- HfZr3Re6Zn2 in P3m1: DFT-r2SCAN ρ 13.80 g cm⁻³, energy above the convex hull of competing phases 6 meV atom⁻¹, atomization energy per atom 6.37 eV/atom, density of states at the Fermi level 0.59 per eV per atom
- LaScHfO5 in Pnnm: DFT-r2SCAN ρ 7.27 g cm⁻³, energy above the convex hull of competing phases 220 meV atom⁻¹, atomization energy per atom 7.20 eV/atom
- SrLa3SbSe4 in P-1: DFT-r2SCAN ρ 5.04 g cm⁻³, energy above the convex hull of competing phases 88 meV atom⁻¹, atomization energy per atom 5.01 eV/atom
- Mn2VTe5 in C2: r²SCAN+rVV10 ρ 6.16 g cm⁻³, energy above the convex hull of competing phases 123 meV atom⁻¹, atomization energy per atom 3.42 eV/atom, density of states at the Fermi level 0.31 per eV per atom